Calculated properties

With LDA, we obtain for orthorhombic GeO4Si in #65 ((001) plane strained biaxially by +1%) a conduction-band effective mass of 0.39 m_e.

Calculations on Ta2Nb2AsP3 in C2 with LDA yield an E_f of -0.97 eV/atom.